Relaxed structures from a DFT study of CH3CHI adsorbed on Rh(111) precovered with 1.9 acac per nm²

They can include metastable forms and reference structures, such as a clean host or a free molecule. Learned potentials proposed many of the starting structures, and made any amorphous part.

A slab (C17H25IO6Rh100), relaxed in rev-vdW-DF2 with the first 50 atoms held:
149
Lattice="13.4753 0 0 -6.7377 11.67 0 0 0 25" pbc="T T F"
Rh 0 1.556 6
Rh 2.695 1.556 6
Rh 5.39 1.556 6
Rh 8.085 1.556 6
Rh 10.78 1.556 6
Rh -1.347 3.89 6
Rh 1.348 3.89 6
Rh 4.043 3.89 6
Rh 6.738 3.89 6
Rh 9.433 3.89 6
Rh -2.695 6.224 6
Rh 0 6.224 6
Rh 2.695 6.224 6
Rh 5.39 6.224 6
Rh 8.085 6.224 6
Rh -4.043 8.558 6
Rh -1.347 8.558 6
Rh 1.348 8.558 6
Rh 4.043 8.558 6
Rh 6.738 8.558 6
Rh -5.39 10.892 6
Rh -2.695 10.892 6
Rh 0 10.892 6
Rh 2.695 10.892 6
Rh 5.39 10.892 6
Rh 1.348 0.778 8.2
Rh 4.043 0.778 8.2
Rh 6.738 0.778 8.2
Rh 9.433 0.778 8.2
Rh 12.128 0.778 8.2
Rh 0 3.112 8.2
Rh 2.695 3.112 8.2
Rh 5.39 3.112 8.2
Rh 8.085 3.112 8.2
Rh 10.78 3.112 8.2
Rh -1.347 5.446 8.2
Rh 1.348 5.446 8.2
Rh 4.043 5.446 8.2
Rh 6.738 5.446 8.2
Rh 9.433 5.446 8.2
Rh -2.695 7.78 8.2
Rh 0 7.78 8.2
Rh 2.695 7.78 8.2
Rh 5.39 7.78 8.2
Rh 8.085 7.78 8.2
Rh -4.043 10.114 8.2
Rh -1.347 10.114 8.2
Rh 1.348 10.114 8.2
Rh 4.043 10.114 8.2
Rh 6.738 10.114 8.2
Rh 13.467 0.003 10.346
Rh -1.35 2.341 10.348
Rh 2.695 4.658 10.342
Rh -2.69 9.331 10.35
Rh 5.384 0.001 10.366
Rh 8.074 0.03 10.411
Rh 1.337 2.333 10.379
Rh 4.043 2.334 10.4
Rh 6.727 2.325 10.369
Rh 9.442 2.333 10.383
Rh 5.396 4.642 10.4
Rh -2.678 4.68 10.407
Rh -0.009 4.669 10.374
Rh 8.094 4.662 10.361
Rh -1.343 6.989 10.41
Rh 1.343 6.994 10.354
Rh 4.04 6.99 10.368
Rh 6.76 6.992 10.371
Rh 9.436 6.993 10.37
Rh 0.015 9.331 10.389
Rh 2.676 9.328 10.375
Rh 5.385 9.341 10.354
Rh -5.391 9.354 10.372
Rh -4.061 11.666 10.381
Rh 4.035 11.667 10.351
Rh 2.693 1.549 12.513
Rh 10.752 1.534 12.522
Rh 1.357 3.874 12.486
Rh 6.689 3.854 12.543
Rh 5.425 6.243 12.496
Rh 6.73 8.545 12.505
Rh -4.047 8.582 12.504
Rh -1.367 8.573 12.516
Rh 4.058 8.575 12.508
Rh -2.72 10.875 12.508
Rh 2.705 10.886 12.516
Rh 0.022 1.603 12.592
Rh 8.078 1.58 12.601
Rh -1.33 3.882 12.607
Rh 4.037 3.916 12.614
Rh 9.458 3.897 12.563
Rh -2.695 6.232 12.602
Rh 2.761 6.223 12.579
Rh 0.003 6.271 12.624
Rh 1.367 8.55 12.593
Rh 5.392 10.85 12.583
Rh -5.418 10.89 12.626
Rh -0.009 10.89 12.582
Rh 5.343 1.503 12.707
Rh 8.082 6.229 12.686
O 7.635 3.084 14.266
C 12.361 0.96 14.352
C 1.645 5.685 14.406
H 11.257 1.124 14.497
C 8.679 3.956 14.524
O -0.961 3.358 14.584
O 3.703 4.457 14.593
H 1.184 4.69 14.577
C 8.177 5.359 14.644
C 3.106 5.652 14.636
O -3.127 6.39 14.604
O 1.155 8.057 14.578
O -6.116 10.932 14.58
C 6.051 11.228 14.611
C 5.323 1.39 14.719
C -0.356 2.179 14.69
C 0.727 6.803 14.696
C 9.049 6.484 14.809
H 3.386 0.47 15.127
H 6.027 2.126 15.129
H 7.178 5.44 15.095
H -4.463 8.623 15.148
I -0.189 11.135 15.15
H 4.835 6.771 15.243
H 3.519 2.241 15.373
C 4.042 1.278 15.492
H 9.828 2.401 15.472
H 1.503 2.876 15.543
C 3.777 6.663 15.533
H 3.281 7.641 15.488
H 5.423 9.349 15.463
H 4.168 10.623 15.519
C 9.584 3.46 15.628
H -1.149 7.312 15.628
C 8.596 7.698 15.581
H 7.502 7.784 15.611
C 5.246 10.424 15.61
C 0.731 2.117 15.729
H 10.511 4.042 15.677
H -0.752 5.568 15.684
C -0.337 6.583 15.739
H 1.196 1.126 15.769
H 4.216 1.126 16.573
H 9.043 3.551 16.589
H 3.746 6.284 16.57
H 8.98 7.612 16.613
H 5.572 10.694 16.632
H 0.267 2.343 16.707
H 0.131 6.724 16.732

A slab (C17H25IO6Rh100), relaxed in rev-vdW-DF2 with the first 50 atoms held:
149
Lattice="13.4753 0 0 -6.7377 11.67 0 0 0 25" pbc="T T F"
Rh 0 1.556 6
Rh 2.695 1.556 6
Rh 5.39 1.556 6
Rh 8.085 1.556 6
Rh 10.78 1.556 6
Rh -1.347 3.89 6
Rh 1.348 3.89 6
Rh 4.043 3.89 6
Rh 6.738 3.89 6
Rh 9.433 3.89 6
Rh -2.695 6.224 6
Rh 0 6.224 6
Rh 2.695 6.224 6
Rh 5.39 6.224 6
Rh 8.085 6.224 6
Rh -4.043 8.558 6
Rh -1.347 8.558 6
Rh 1.348 8.558 6
Rh 4.043 8.558 6
Rh 6.738 8.558 6
Rh -5.39 10.892 6
Rh -2.695 10.892 6
Rh 0 10.892 6
Rh 2.695 10.892 6
Rh 5.39 10.892 6
Rh 1.348 0.778 8.2
Rh 4.043 0.778 8.2
Rh 6.738 0.778 8.2
Rh 9.433 0.778 8.2
Rh 12.128 0.778 8.2
Rh 0 3.112 8.2
Rh 2.695 3.112 8.2
Rh 5.39 3.112 8.2
Rh 8.085 3.112 8.2
Rh 10.78 3.112 8.2
Rh -1.347 5.446 8.2
Rh 1.348 5.446 8.2
Rh 4.043 5.446 8.2
Rh 6.738 5.446 8.2
Rh 9.433 5.446 8.2
Rh -2.695 7.78 8.2
Rh 0 7.78 8.2
Rh 2.695 7.78 8.2
Rh 5.39 7.78 8.2
Rh 8.085 7.78 8.2
Rh -4.043 10.114 8.2
Rh -1.347 10.114 8.2
Rh 1.348 10.114 8.2
Rh 4.043 10.114 8.2
Rh 6.738 10.114 8.2
Rh 4.04 2.33 10.349
Rh 6.746 2.325 10.335
Rh 2.703 9.333 10.347
Rh 8.087 0.011 10.387
Rh -1.335 2.316 10.392
Rh 1.349 2.332 10.36
Rh 9.468 2.33 10.419
Rh 5.409 4.649 10.384
Rh 8.105 4.644 10.378
Rh -2.689 4.671 10.365
Rh 0.016 4.665 10.364
Rh 2.707 4.678 10.362
Rh -4.037 6.999 10.358
Rh -1.362 6.999 10.388
Rh 1.356 6.998 10.362
Rh 4.047 6.993 10.366
Rh 6.744 6.996 10.354
Rh -5.391 9.341 10.357
Rh -2.714 9.34 10.41
Rh -0.007 9.349 10.381
Rh 5.417 9.323 10.412
Rh -4.043 11.665 10.397
Rh -1.348 11.664 10.366
Rh 4.055 11.661 10.371
Rh 6.739 11.663 10.37
Rh 0.03 1.621 12.539
Rh 2.707 1.581 12.501
Rh 8.109 1.561 12.525
Rh -1.327 3.922 12.498
Rh 4.051 3.911 12.517
Rh 5.389 6.205 12.509
Rh 8.07 6.205 12.532
Rh 0.001 6.253 12.516
Rh -1.341 8.546 12.515
Rh 4.045 8.535 12.521
Rh 1.357 8.564 12.515
Rh 2.666 10.864 12.502
Rh 10.826 1.543 12.606
Rh 5.357 1.56 12.564
Rh 6.721 3.848 12.594
Rh 1.357 3.945 12.572
Rh 9.461 3.911 12.559
Rh 6.753 8.535 12.592
Rh -4.06 8.622 12.553
Rh 5.355 10.845 12.649
Rh -5.419 10.945 12.631
Rh -2.684 10.898 12.602
Rh -2.698 6.24 12.717
Rh 2.7 6.263 12.706
Rh -0.004 10.901 12.73
O 7.27 2.497 14.242
O 8.198 8.206 14.276
O 0.599 1.331 14.476
C 6.19 1.648 14.486
C 8.418 6.85 14.49
C 6.655 0.235 14.648
O 11.184 1.106 14.591
O 9.656 4.168 14.572
O -2.271 10.867 14.61
C 0.636 0.015 14.683
C 2.796 6.167 14.719
C -3.597 6.562 14.659
C 6.103 10.943 14.657
C 4.764 11.505 14.742
C 10.388 5.231 14.83
C -0.967 10.79 14.83
H 2.747 10.753 14.977
H 7.642 0.154 15.122
I 2.006 4.048 15.086
H 3.83 6.043 15.075
H -3.032 7.37 15.144
H 6.191 9.935 15.075
H 6.421 6.488 15.222
H 5.023 3.24 15.347
H -1.305 4.103 15.271
H 0.916 7.082 15.299
H -0.923 8.682 15.273
H 2.34 8.134 15.398
H 2.616 0.045 15.54
H 7.576 5.148 15.526
C 7.461 6.24 15.492
H 4.017 9.62 15.542
C 3.73 10.678 15.478
H 4.349 1.604 15.622
C 5.273 2.191 15.558
C 1.981 7.106 15.573
C -1.854 4.977 15.656
H -1.187 5.849 15.687
C -0.548 9.629 15.695
H -4.951 10.141 15.68
C -5.09 11.23 15.707
H 0.541 9.569 15.806
H 5.797 2.144 16.532
H 7.671 6.658 16.496
H 3.619 11.092 16.496
H -2.175 4.733 16.685
H 2.079 6.886 16.652
H -1.006 9.761 16.692
H -5.466 11.517 16.708

A slab (C17H25IO6Rh100), relaxed in rev-vdW-DF2 with the first 50 atoms held:
149
Lattice="13.4753 0 0 -6.7377 11.67 0 0 0 25" pbc="T T F"
Rh 0 1.556 6
Rh 2.695 1.556 6
Rh 5.39 1.556 6
Rh 8.085 1.556 6
Rh 10.78 1.556 6
Rh -1.347 3.89 6
Rh 1.348 3.89 6
Rh 4.043 3.89 6
Rh 6.738 3.89 6
Rh 9.433 3.89 6
Rh -2.695 6.224 6
Rh 0 6.224 6
Rh 2.695 6.224 6
Rh 5.39 6.224 6
Rh 8.085 6.224 6
Rh -4.043 8.558 6
Rh -1.347 8.558 6
Rh 1.348 8.558 6
Rh 4.043 8.558 6
Rh 6.738 8.558 6
Rh -5.39 10.892 6
Rh -2.695 10.892 6
Rh 0 10.892 6
Rh 2.695 10.892 6
Rh 5.39 10.892 6
Rh 1.348 0.778 8.2
Rh 4.043 0.778 8.2
Rh 6.738 0.778 8.2
Rh 9.433 0.778 8.2
Rh 12.128 0.778 8.2
Rh 0 3.112 8.2
Rh 2.695 3.112 8.2
Rh 5.39 3.112 8.2
Rh 8.085 3.112 8.2
Rh 10.78 3.112 8.2
Rh -1.347 5.446 8.2
Rh 1.348 5.446 8.2
Rh 4.043 5.446 8.2
Rh 6.738 5.446 8.2
Rh 9.433 5.446 8.2
Rh -2.695 7.78 8.2
Rh 0 7.78 8.2
Rh 2.695 7.78 8.2
Rh 5.39 7.78 8.2
Rh 8.085 7.78 8.2
Rh -4.043 10.114 8.2
Rh -1.347 10.114 8.2
Rh 1.348 10.114 8.2
Rh 4.043 10.114 8.2
Rh 6.738 10.114 8.2
Rh -1.35 2.342 10.341
Rh 6.736 2.333 10.346
Rh 2.696 4.668 10.339
Rh -1.345 11.668 10.347
Rh 1.35 11.667 10.347
Rh 1.333 2.331 10.365
Rh 4.049 2.328 10.355
Rh 9.427 2.33 10.377
Rh -2.68 4.676 10.42
Rh -0.014 4.692 10.408
Rh 5.408 4.67 10.396
Rh 8.065 4.664 10.408
Rh -1.341 7.008 10.354
Rh 1.346 7.012 10.373
Rh 4.053 7.007 10.365
Rh 6.733 6.998 10.371
Rh 9.429 6.992 10.36
Rh -5.36 9.335 10.425
Rh -2.695 9.335 10.351
Rh 0.019 9.341 10.38
Rh 2.689 9.347 10.415
Rh 5.408 9.342 10.389
Rh -4.066 11.66 10.381
Rh 4.039 11.658 10.369
Rh 6.735 11.664 10.355
Rh 2.704 1.567 12.512
Rh 10.775 1.575 12.484
Rh 1.381 3.916 12.5
Rh 4.012 3.889 12.51
Rh 9.433 3.888 12.518
Rh -2.743 6.198 12.542
Rh 2.696 6.212 12.5
Rh 6.713 8.55 12.55
Rh -1.347 8.594 12.542
Rh 4.033 8.561 12.511
Rh -2.711 10.912 12.504
Rh -0.035 10.879 12.524
Rh 8.133 1.539 12.582
Rh 0.03 1.62 12.578
Rh 5.349 1.561 12.579
Rh 6.716 3.843 12.614
Rh -1.33 3.893 12.633
Rh 8.031 6.176 12.578
Rh -4.005 8.553 12.592
Rh 1.343 8.569 12.593
Rh -5.39 10.905 12.63
Rh 2.708 10.911 12.614
Rh 5.414 10.87 12.602
Rh 5.323 6.205 12.72
Rh -0.003 6.251 12.697
O -2.997 7.432 14.262
C 7.047 0.848 14.365
C 12.455 0.962 14.386
H 11.365 1.101 14.549
O 6.445 3.18 14.548
C -1.728 7.94 14.494
H -0.063 11.47 14.526
C 6.031 1.904 14.594
C -0.269 2.206 14.645
O -0.946 3.358 14.6
O 1.226 8.238 14.617
O -6.011 10.959 14.599
O 2.472 11.511 14.589
C 8.481 0.952 14.675
C 5.241 6.533 14.69
C -0.739 6.836 14.652
C 6.168 11.255 14.677
C 0.659 7.071 14.846
I 7.45 7.397 14.859
H 4.722 7.482 14.914
H -1.14 5.913 15.096
H 1.642 3 15.226
H 2.449 5.94 15.164
H -2.449 9.832 15.245
H 9.979 2.382 15.34
H 4.56 0.601 15.524
H 1.457 1.243 15.535
C 0.942 2.211 15.544
H 4.098 2.326 15.454
C -1.722 9.052 15.523
C 4.936 1.631 15.603
C 8.993 1.996 15.64
H 4.146 4.963 15.634
C 1.472 6.095 15.648
H 5.556 9.422 15.648
H -0.718 9.487 15.614
H 4.3 10.703 15.629
H 8.302 2.843 15.719
C 5.375 10.501 15.72
H 5.881 4.759 15.773
H 0.958 5.132 15.758
C 5.089 5.516 15.787
H -2.02 8.635 16.504
H 9.104 1.513 16.628
H 5.34 1.782 16.622
H 0.611 2.442 16.573
H 1.658 6.532 16.645
H 5.717 10.834 16.718
H 5.043 6.002 16.777
